First-principles data

Crystal  Space group  Case  Method  Remark  Result
Sr1 Y3 Zn2  P4/mmm  -  DFT-HSE06  -  density of electronic states g(E) within roughly 0.2 eV on either side of the Fermi level 1.020 states/eV per atom
A15 Ti3Au  -  -  DFT-PBEsol  -  density of electronic states g(E) within roughly 0.2 eV on either side of the Fermi level 0.938 states/eV per atom
Ga2 Si2 Y1  P-3m1  -  r2SCAN+rVV10  -  density of electronic states g(E) within roughly 0.2 eV on either side of the Fermi level 0.269 states/eV per atom
Sc5SbP4  Immm  -  HSE12s  -  density of electronic states g(E) within roughly 0.2 eV on either side of the Fermi level 0.101 states/eV per atom
L12 Ni3In  -  -1.2% [001] uniaxial strain  DFT-r2SCAN  -  density of electronic states g(E) within roughly 0.2 eV on either side of the Fermi level 0.690 states/eV per atom; ⟨vF⟩ 2.950 10⁵ m/s; spin polarisation near the Fermi level -64.18 %; max. atomic spin moment ms 0.364 Bohr magnetons; strain energy 0.650 meV atom⁻¹; uniaxial stress (tension positive) -1.376 GPa
SrSnC  P4/nmm  -  HSE12s  -  density of electronic states g(E) within roughly 0.2 eV on either side of the Fermi level 0.208 states/eV per atom; shear modulus (VRH average) 36.68 GPa; Young's modulus (Voigt–Reuss–Hill average) 87.80 GPa; second-order elastic constant C11 92.02 GPa; second-order elastic constant C12 14.08 GPa; second-order elastic constant C13 25.40 GPa
TaZrWMo  F-43m  -  DFT-r2SCAN  -  density of electronic states g(E) within roughly 0.2 eV on either side of the Fermi level 1.131 states/eV per atom; ⟨vF⟩ 5.529 10⁵ m/s; shear modulus (VRH average) 51.63 GPa; Young's modulus (Voigt–Reuss–Hill average) 142.8 GPa; second-order elastic constant C11 293.6 GPa; second-order elastic constant C12 158.7 GPa
Al1 Cu1 Ir1 Ni1  F-43m  same cell size and shape as IrPtCuAl  N12  -  density of electronic states g(E) within roughly 0.2 eV on either side of the Fermi level 0.483 states/eV per atom; ⟨vF⟩ 4.381 10⁵ m/s; max. atomic spin moment ms 0.000 Bohr magnetons
Ir3 Ta1  P63/mmc  -  DFT-HSE06  -  density of electronic states g(E) within roughly 0.2 eV on either side of the Fermi level 0.265 states/eV per atom
AuAgSn4  P2/m  -  optB86b-vdW  -  density of electronic states g(E) within roughly 0.2 eV on either side of the Fermi level 0.448 states/eV per atom
vanadium monoboride  I41/amd  -  DFT-PBEsol  -  density of electronic states g(E) within roughly 0.2 eV on either side of the Fermi level 0.335 states/eV per atom; energy relative to the Cmcm phase 9.59 meV atom⁻¹
In1 Sn1 Ti6  P-6m2  -  DFT (LDA)  -  density of electronic states g(E) within roughly 0.2 eV on either side of the Fermi level 0.888 states/eV per atom
LaSr4  R-3m  -  DFT-HSE06  -  density of electronic states g(E) within roughly 0.2 eV on either side of the Fermi level 1.073 states/eV per atom; shear modulus (VRH average) 9.30 GPa; Young's modulus (Voigt–Reuss–Hill average) 22.98 GPa; second-order elastic constant C11 32.95 GPa; second-order elastic constant C12 7.91 GPa; second-order elastic constant C13 3.31 GPa
Ir1 Ti4  I4/m  -  DFT-HSE06  -  density of electronic states g(E) within roughly 0.2 eV on either side of the Fermi level 0.835 states/eV per atom; shear modulus (VRH average) 80.33 GPa; Young's modulus (Voigt–Reuss–Hill average) 205.8 GPa; second-order elastic constant C11 253.3 GPa; second-order elastic constant C12 108.0 GPa; second-order elastic constant C13 104.5 GPa
C1 Ge3  R3m  -2.25% [11-20] uniaxial strain  rMS-RPBEl  -  density of electronic states g(E) within roughly 0.2 eV on either side of the Fermi level 0.136 states/eV per atom
ZnAgAl2  P4/mmm  -  DFT-HSE06  -  density of electronic states g(E) within roughly 0.2 eV on either side of the Fermi level 0.279 states/eV per atom
Zr2CdN  Cmcm  -  DFT-r2SCAN  -  density of electronic states g(E) within roughly 0.2 eV on either side of the Fermi level 0.466 states/eV per atom
As1 Bi3 Nb3 Ta1  Pmm2  -2.4% [010] uniaxial strain  DFT-r2SCAN  -  density of electronic states g(E) within roughly 0.2 eV on either side of the Fermi level 0.261 states/eV per atom; strain energy 4.341 meV atom⁻¹; uniaxial stress (tension positive) -2.620 GPa
Cu1 Lu1 Pd1 Sn1  F-43m  same cell size and shape as ScPdCuSn  r2SCAN+SOC  -  density of electronic states g(E) within roughly 0.2 eV on either side of the Fermi level 0.293 states/eV per atom; ⟨vF⟩ 6.683 10⁵ m/s
C1 Mo1 N1 Ti3  Imm2  -  HISS  -  density of electronic states g(E) within roughly 0.2 eV on either side of the Fermi level 0.292 states/eV per atom
Ba2ZnCd3Ge4  C222  on the lattice of Ba2MgCd3Ge4  DFT-PBEsol  doubtful  density of electronic states g(E) within roughly 0.2 eV on either side of the Fermi level 0.380 states/eV per atom
Mo2 Si4 Ta1 Ti1  Pmm2  uniaxially strained by +3% along [010], zero transverse strain  DFT-HSE06  -  density of electronic states g(E) within roughly 0.2 eV on either side of the Fermi level 0.317 states/eV per atom; strain energy 14.81 meV atom⁻¹; uniaxial stress (tension positive) 10.53 GPa
GdTaSbO  P4/nmm  -  PBEsol+SOC  -  density of electronic states g(E) within roughly 0.2 eV on either side of the Fermi level 0.536 states/eV per atom; max. atomic spin moment ms 6.716 Bohr magnetons; largest magnitude of the atomic orbital moment μL 0.031 Bohr magnetons
ScNi  Pm-3m  -  r2SCAN+rVV10  -  density of electronic states g(E) within roughly 0.2 eV on either side of the Fermi level 0.647 states/eV per atom; ⟨vF⟩ 6.100 10⁵ m/s